{"formula": "MgCd3S3Se", "sg": "P3m1", "case": "V_Cd⁰ (site 3 of 3), 32 atoms per supercell", "xc": "DFT (r2SCAN)", "calculated electronic gap between occupied and empty levels [eV]": 0.000}
{"formula": "SiAs", "case": "neutral Si vacancy (site 2 of 3) in a sheet, 36-atom cell", "xc": "HISS+SOC", "ionisation energy [eV]": 5.60}
{"formula": "AgNi2AsO6", "sg": "R3", "case": "Zn substituting for Ag, 1 in 4", "xc": "DFT-PBEsol", "total magnetic moment per cell [μ_B]": 7, "maximum site-projected spin moment [μ_B]": 1.364}
{"formula": "CaIn2SnO6", "sg": "R3", "case": "Ca_i⁰, 30 atoms per supercell", "xc": "DFT (r2SCAN)", "maximum displacement of a host atom from its unrelaxed position [Å]": 0.645}
{"formula": "monoclinic ZrO2", "sg": "P21/c", "case": "vanadium atom occupying a zirconium lattice site, substituted fraction x = 1/8", "xc": "DD-PBE0", "remark": "doubtful: differences from other cells or methods may come from unequal k-meshes, smearings or other settings", "maximum site-projected spin moment [μ_B]": 0.807}
{"formula": "SrIrGe2", "sg": "C2/c", "case": "Ca_Sr, substituted fraction x = 1/8", "xc": "r2SCAN+SOC", "density of electronic states g(E) within roughly 0.4 eV on either side of the Fermi level [states/eV per atom]": 0.444}
{"formula": "Co6Pd", "sg": "R-3m", "case": "(11-20) surface, 5.0 Å film", "xc": "DFT-PBEsol", "⟨d_NN⟩ [Å]": 2.361, "film thickness measured between the outermost atomic centers [Å]": 4.231, "min. internuclear distance [Å]": 2.326}
{"formula": "AgBSe2", "case": "Ge_B in a sheet, substituted fraction x = 1/8", "xc": "DFT (r2SCAN)", "remark": "doubtful", "ionisation energy [eV]": 5.29}